Experimentally, TaO2 (phase not stated) has a density of 10 g/cm³ (tetragonal). PBE predicts that TaO2 (I41/a) has a density of 9.898 g/cc, a mean distance to the closest neighbouring atom of 1.985 Å, a unit-cell edge length a of 9.745 Å, a c of 6.019 Å and an average distance from the Ta site to its 6 nearest neighbors of 2.072 Å.

PBE predicts that Sc2Pb (P63/mmc) has a density of 6.946 g/cc, a mean distance to the closest neighbouring atom of 3.014 Å, a unit-cell edge length a of 5.124 Å, a c of 6.248 Å and an average distance from the Pb site to its 11 nearest neighbors of 3.200 Å.